DFT results

| formula | case | theory | remark | log10 of the equilibrium site occupancy (fraction of sites) by the intact molecule at 250 °C, neglecting reactions |
|---|---|---|---|---|
| amorphous SiO2 with a methylated surface, used as a model of SiOCH, having 2.8 Si-CH3 and 1.4 OH per square nanometer | tricarbonyl(trimethylenemethane)ruthenium adsorbed on a full inhibitor layer of (dimethylamino)dimethyl(octyl)silane (bound by SiMe2(nOct)(NMe2) + H* → SiC10H23* + C2H7N; 0.7 per nm²), 1.45 nm² cell, gas at 10 Pa | transition-state theory on rev-vdW-DF2//r2SCAN+rVV10 | not checked against measurements; one patch of a glass that a learned potential made; the slab may have a lower form; with estimated vibrations | -9.7 |